At the r²SCAN+rVV10 level, HCl adsorbed on OH-terminated Si(111), with one OH on each top Si atom (coverage 0.87 × 10¹⁴ cm⁻², molecular state) (remark: partly dissociated, with a bond stretched by over 18%; an idealized termination) shows a shortest adsorbate–surface H–O distance of 1.21 Å, a shortest Cl-H···O hydrogen bond length, from adsorbate H to acceptor O of 1.21 Å and a largest change in Cl-H bond length on adsorption of 0.258 Å.

According to r²SCAN+rVV10, an Al atom (bonded to C and 2 Cl, and to N of the surface) of intact adsorbed AlMeCl2 on (0001) face of beta-Si3N4 bearing 6.0 NH2 and 6.0 NH species per square nanometre (0.67 nm⁻² coverage) has an Al-C bond distance of 1.95 Å, a minimum bond distance r_min(Al–Cl) of 2.15 Å, a maximum bond distance r_max(Al–Cl) of 2.16 Å, an Al(adsorbate)-N(surface) bond distance of 1.95 Å and a vertical distance above the highest heavy atom of the adsorbate-free surface of 1.9 Å.

At the r²SCAN+rVV10 level, a free-standing (010) film of 6 cation layers cut from monoclinic (P21/c) Hf0.5Zr0.5O2 (Hf and Zr in alternate planes, at -3% biaxial strain, bare) (remark: this method missed its lab check) shows a cation layer 1–2 spacing change vs. bulk (layer 1 on the higher-E_vac side) of -7.3 %, a cation layer 2–3 spacing change vs. bulk (layer 1 on the higher-E_vac side) of 2.1 %, a cation layer 3–4 spacing change vs. bulk (layer 1 on the higher-E_vac side) of -0.5 %, a cation layer 4–5 spacing change vs. bulk (layer 1 on the higher-E_vac side) of 2.0 % and a cation layer 5–6 spacing change vs. bulk (layer 1 on the higher-E_vac side) of -7.0 %.

At the rev-vdW-DF2 level, SiBr3 on the (110) surface of molybdenum (remark: this method missed its lab check; some starts fell apart, so it may be short-lived) shows an E_f [HBr(g)/SiH4(g)/H2(g) reference] of -3.97 eV.

At the r2SCAN level, an N atom (bonded to 5 Ti at 2.11 to 2.16 Å; in the electrode's outer plane) in a stack of a-Ta2O5 between two TiN(001) contacts (5.2 extra O/nm²) (remark: one small model of the interface) shows a nitrogen net charge from Bader partitioning of the ground-state density of -1.68 e.

At the ωB97X-D3(BJ) level, the product complex for the gas-phase ligand-exchange reaction IrCl3 + BH3 → IrHCl2 + BH2Cl (spin triplet) shows a d(Ir–Cl) for the bond broken by the reaction of 2.66 Å, a Mayer bond order of the reaction's scissile Ir–Cl bond of 0.22, a d(B–H) for the bond broken by the reaction of 3.48 Å, a Mayer bond order of the reaction's scissile B–H bond of 0.00, an Ir-H bond distance (bond that forms during the reaction) of 1.55 Å and a Mayer bond order of the Ir–H bond formed in the reaction of 0.96.

At the HSE06 on r²SCAN geometries level, an O atom (bonded to 2 In, 1 Ga and 1 Zn; 3.05 Å from the defect) at an O vacancy holding two H (charge +2; as one H on metal and a hydroxyl; the missing O was bonded to 1 In, 1 Ga and 2 Zn; nearest metals In at 2.0 Å, Zn at 2.2 Å, Zn at 2.4 Å, Ga at 2.6 Å and Zn at 3.5 Å) in amorphous mixed oxide of indium, gallium and zinc in the atomic proportions 1:1:2 (remark: such values missed their lab check; a learned potential made the glass; includes a lasting rearrangement of the glass) shows a ¹⁷O NMR quadrupolar coupling parameter C_Q of -4.02 MHz.

At the HSE06 ΔSCF on r²SCAN geometries level, a Ga atom (neighbours O at 1.83, 1.85, 1.88 and 1.88 Å; nearest metal Ga at 2.87 Å; 2.8 Å from the defect) at interstitial H (charge +1; as a hydroxyl; nearest metals Ga at 2.4 Å, In at 2.7 Å, Ga at 2.8 Å, Ga at 3.0 Å and In at 3.2 Å) in a-InGaO (In:Ga = 2:1) (remark: not checked against measurements; a learned potential made the glass; without the cell's charged background, about 0.2 eV higher per unit of positive charge) shows a core-electron binding energy shift ΔCEBE of Ga 2p from the Ga mean in the defect-free film of 0.13 eV.

According to PBE0-D3(BJ) on r²SCAN+rVV10 geometries, the reaction Mg-O + H2O → Mg-OH + H-O of one molecule with one Mg-O bond in amorphous MgSiO3 (at one 3.04 Å bond picked as typical, with the attacked Mg bonded to 5 O, and the leaving O to 2 Si at angles of 77° and 149° to the bond) (remark: not checked against measurements; a learned potential made the glass; other bonds change too; the search is unsure in glasses with a metal; counted from a lower form of the glass) has an energy of the unreacted molecule adjacent to the bond vs. the isolated molecule and guest-free glass of -0.86 eV.

At the r²SCAN with a full core hole level, an O atom (neighbours In at 2.10 Å (which has 5 O), In at 2.18 Å (5 O), In at 2.18 Å (5 O), In at 2.52 Å (6 O)) in amorphous In-Ga-Zn oxide (In:Ga:Zn = 10:1:1) (defect-free, quenched sample 3, 1 eV broadening, energy scale calibrated to ZnO's measured peak) (remark: not checked against measurements; a learned potential made the glass) shows an oxygen K-edge photoabsorption cross section at peak 1 of 4 of 1.15 Mb, a peak absorption cross section at the oxygen K edge (2nd peak out of 4) of 0.80 Mb, an O K-edge NEXAFS cross section at the 3rd of 4 maxima of 0.78 Mb and an O K-edge absorption cross section at the 4th of 4 peaks of 0.42 Mb.

According to PBEsol, a rutile cell of 12 TiO2 formula units with 2 Ti replaced with Bi and 1 O atom removed (lowest in energy of the configurations tested, no applied stress, space group Pm) (remark: not checked against measurements; the rutile cell is partly reconstructed; the rutile cell can't hold a distortion that may lower it) has a theoretical band gap of 2.29 eV.

At the rev-vdW-DF2 level, the dissociation step *Zn(C2H5)F → *ZnF + *C2H5 on the (0001) facet of Ru (remark: this method missed its lab check; the saddle is mainly another motion than the bond's breaking) shows a transition-state energy relative to the adsorbed reactant of 0.20 eV and an apparent activation energy relative to the gas-phase reactant of -1.27 eV.

According to PBEsol, ZrO2 in the tetragonal P42/nmc phase (lattice-matched to the polar phase's (001) plane under +1% biaxial strain, in its own preferred orientation by energy) (remark: not checked against measurements) has a direction-averaged optical permittivity of 5.52.

According to PBEsol ΔSCF on r²SCAN+rVV10 geometries, an N atom (in C8H22HfN3; bonded to 2 H and Hf; accepting an H bond from O) of the adsorbed product of the step O-Hf(NEt2)3* + NH3 → O-Hf(NH2)(NEt2)2* + HNEt2 (earlier: Hf(NEt2)4 binds at O-H and loses NEt2 as HNEt2) on (101)-oriented α-cristobalite SiO2 with a single-silanol surface concentration of 4.9 × 10¹⁴ cm⁻² (0.61 nm⁻² coverage) (remark: its lab check passed, but had no case like this; the product may have lower forms) has a N 1s core-electron binding energy (CEBE) from the adsorbate-free substrate's vacuum level on a scale anchored to one measured line of 403.42 eV.

According to r²SCAN+rVV10, HCOOH on p(2×2)-O/Ir(111), 0.25 ML O in fcc hollows (coverage 0.98 × 10¹⁴ cm⁻², molecular state) has an E_def,surf of 0.09 eV, a distortion energy of the adsorbate, E_dist,ads of 0.21 eV, an interaction energy of the deformed adsorbate and surface of -1.43 eV, a nonlocal dispersion contribution to the adsorption energy of -0.29 eV, a ΔE_ZPE on adsorption of 0.04 eV and a top harmonic vibrational wavenumber of the adsorbate of 3088 cm⁻¹.

According to r²SCAN-D4//ωB97X-D3(BJ), the dissociative attachment process e + RuH(CO)2 → H + Ru(CO)2⁻ in the gas phase (remark: not checked against measurements) has a thermochemical threshold at 0 K of 1.16 eV.